Simulation summary

Task: estimate the LAK on r2SCAN geometries result for an O atom (bonded to 2 Ga and 1 Zn; 3.45 Å from the defect) at an O vacancy holding one H (charge +1; as H on metal; the missing O was bonded to 2 In and 1 Zn; nearest metals Zn at 1.9 Å, In at 2.1 Å, In at 2.3 Å, Ga at 3.2 Å and Ga at 3.3 Å) in non-crystalline InGaZnO$_{4}$ formed by cooling at 270 kelvin per picosecond (remark: such values missed their lab check; a learned potential made the glass).
Answer: ¹⁷O quadrupole coupling constant (C_Q) 5.19 MHz